| Formula | Symmetry | Theory | Shifted branch-point energy relative to the conduction band minimum [eV] |
|---|---|---|---|
| wurtzite-derived orthorhombic SnZnN$_{2}$ | Pna2$_{1}$, orthorhombic | derived from HSE06 and from an estimate of the branch point (r²SCAN) | 0.385 |
| monoclinic Sn$_{2}$Ba$_{3}$P$_{4}$ | P2$_{1}$/c, monoclinic | derived from HSE06 and from an estimate of the branch point (r²SCAN+rVV10) | -0.68 |
| zinc-blende GaP | F$\bar{4}$3m, cubic | derived from HSE06 and from an estimate of the branch point (r²SCAN+rVV10) | -1.600 |
| BaCaGeS4 | P2_1/m | derived from HSE06 and from an estimate of the branch point (r²SCAN+rVV10) | -1.781 |
| tetragonal Mg$_{4}$Te$_{3}$Se | P$\bar{4}$m2, tetragonal | derived from HSE06 and from an estimate of the branch point (r²SCAN+rVV10) | -1.224 |
| rhombohedral Ga$_{4}$HgSb$_{4}$Te | R3m, rhombohedral | derived from HSE06 and from an estimate of the branch point (r²SCAN+rVV10) | -0.495 |
| zinc-blende ZnSe | F-43m | derived from HSE06 and from an estimate of the branch point (r²SCAN) | -0.87 |
| cubic Al$_{3}$InSb$_{4}$ | P$\bar{4}$3m, cubic | derived from HSE06 and from an estimate of the branch point (r²SCAN+rVV10) | -1.035 |
| orthorhombic ZnMgS$_{2}$ | Pna2$_{1}$, orthorhombic | derived from HSE06 and from an estimate of the branch point (r²SCAN) | -1.718 |
| hexagonal In$_{2}$SrP$_{2}$ | P6$_{3}$/mmc, hexagonal | derived from HSE06 and from an estimate of the branch point (r²SCAN+rVV10) | -1.196 |
| MgGa2GeO6 | P21/c | derived from HSE06 and from an estimate of the branch point (r²SCAN) | -0.695 |
| rhombohedral Ga$_{2}$Mg$_{3}$Se$_{6}$ | R3, rhombohedral | derived from HSE06 and from an estimate of the branch point (r²SCAN) | -0.80 |
| wurtzite AlN | P63mc | derived from HSE06 and from an estimate of the branch point (r²SCAN) | -2.482 |
| orthorhombic GaPO$_{4}$ | C222$_{1}$, orthorhombic | derived from HSE06 and from an estimate of the branch point (r²SCAN) | -2.098 |
| orthorhombic Ga$_{2}$PbO$_{4}$ | Ama2, orthorhombic | derived from HSE06 and from an estimate of the branch point (r²SCAN) | -2.038 |
| tetragonal ZnCdGe$_{2}$P$_{4}$ | I$\bar{4}$, tetragonal | derived from HSE06 and from an estimate of the branch point (r²SCAN) | -1.363 |
| monoclinic Mg$_{3}$Se$_{2}$S | Cc, monoclinic | derived from HSE06 and from an estimate of the branch point (r²SCAN) | -1.408 |
| Ruddlesden–Popper Sn$_{2}$Ba$_{3}$O$_{7}$ | - | derived from HSE06 and from an estimate of the branch point (r²SCAN) | -0.372 |
| monoclinic In$_{5}$P$_{3}$S$_{3}$ | Cm, monoclinic | derived from HSE06 and from an estimate of the branch point (r²SCAN+rVV10) | -0.86 |